formula & symmetry & case & method & remark & substitution energy [eV] \\
\hline
BiSrLi & P4/nmm, No. 129 & zinc incorporated on the lithium sublattice, site fraction 1/8 & r2SCAN & - & 1.53 \\
Ru2B3 & P63/mmc, No. 194 & fluorine incorporated on the boron sublattice (6-fold site), site fraction 1/24 & PET-MAD-S 1.6 (machine-learned potential) & - & 1.00 \\
GaGe2Bi & I-42d, No. 122 & antimony incorporated on the germanium sublattice, site fraction 1/16 & r2SCAN+SOC & doubtful: it includes the strain energy of another functional's geometry & 0.13 \\
MoNb2Hf & P4/mmm, No. 123 & vanadium incorporated on the niobium sublattice, site fraction 1/16 & MACE-MPA-0 (machine-learned potential) & - & 0.15 \\
Cu2MgSiS3Se & Cm, No. 8 & arsenic incorporated on the sulfur sublattice (site 2 of 2), site fraction 1/12 & r2SCAN+rVV10 & - & 2.24 \\
metacinnabar (mercury sulfide) & - & bismuth incorporated on the sulfur sublattice, site fraction 1/16 & PBEsol & - & 1.74 \\
Sc2Pd2Ag & P4/mbm & Ni substituting for Pd, 1 in 12 & rMS-RPBEl & doubtful: it includes the strain energy of another functional's geometry & 0.79 \\
Au2Nb3 & I4/mmm, No. 139 & molybdenum incorporated on the niobium sublattice (next to 2 Au and 12 Nb), site fraction 1/15 & HSE06 & - & 0.00 \\
CuRhHf4 & P4/mmm, No. 123 & gold incorporated on the copper sublattice, site fraction 1/4 & LDA & doubtful: it includes the strain energy of another functional's geometry & -0.89 \\
PbTe3 & P4/nmm, No. 129 & chlorine incorporated on the tellurium sublattice (next to 6 Te), site fraction 1/24 & vdW-DF & doubtful: it includes the strain energy of another functional's geometry & -0.82 \\
Al2MgBa2As4 & P-1, No. 2 & silver incorporated on the magnesium sublattice, site fraction 1/4 & HSE06 & doubtful: it includes the strain energy of another functional's geometry & 1.91 \\
W5V3 & Im-3m, No. 229 & molybdenum incorporated on the tungsten sublattice (next to 8 W), site fraction 1/20 & r2SCAN & - & -0.02 \\
GaPt7Ca2P3 & F222, No. 22 & antimony incorporated on the phosphorus sublattice (4-fold site), site fraction 1/12 & MACE-MPA-0 (machine-learned potential) & - & 1.39 \\
Ni4Ti3Ge2Si2 & C2/m, No. 12 & gold incorporated on the nickel sublattice, site fraction 1/12 & rev-vdW-DF2 & doubtful: it includes the strain energy of another functional's geometry & 1.59 \\
orthorhombic silicon disulfide & - & carbon incorporated on the sulfur sublattice, site fraction 1/24 & HSE06+D3(BJ) & - & 5.36 \\
HfZr3Al2C2 & P3m1 & Ge substituting for C (next to 6 Zr), 1 in 8 & optB88-vdW & doubtful: it includes the strain energy of another functional's geometry & 3.18 \\